{"compound": "chalcopyrite GaInAs2", "method": "r²SCAN+rVV10", "calculated energy band gap [eV]": 0.52, "lab value": "Ga0.5In0.5As (alloy): band gap 0.8 eV (polycrystal, 100 K, direct, n = 5e16 to 2.5e18 cm-3, photoconductivity)"}
{"compound": "SnCaTe2", "space_group": "Cmcm", "method": "HSE06+D3", "calculated energy band gap [eV]": 0.30}
{"compound": "RbCsTeCl2F4", "space_group": "P-1", "method": "HSE06 hybrid DFT", "calculated energy band gap [eV]": 5.11}
{"compound": "Nb2S5", "space_group": "P321", "method": "HSE06 hybrid DFT", "calculated energy band gap [eV]": 1.84}